Calculated properties

20 nm of Si with 7×10²⁰ cm⁻³ P on 1×10¹⁸ cm⁻³ In, after 0.005 s at 1250 °C
functional: VASP (LDA)
sheet resistance (R_sh): 191 Ω/sq
active doping level at the surface: 43.1 10¹⁹ cm⁻³